When the MoO2(acac)2/CH3CH2OH thermal ALD process for Mo on Mo(110) (doses: 10 Pa for 2 s then 100 Pa for 10 s, with 5 s purges, acac: acetylacetonate) is calculated with a mean-field microkinetic model on RPBE//rev-vdW-DF2 (worse than guessing on published processes) (remark: this model missed its lab check; the model has no sink for the precursor's carbon, so any that stays limits growth; no growth of Mo, with solid C favoured; that may be false, as this functional puts deposition too far uphill), the net Mo growth per cycle (100 °C) is 0.00 atoms/nm² and the net Mo growth per cycle (200 °C) is 0.00 atoms/nm².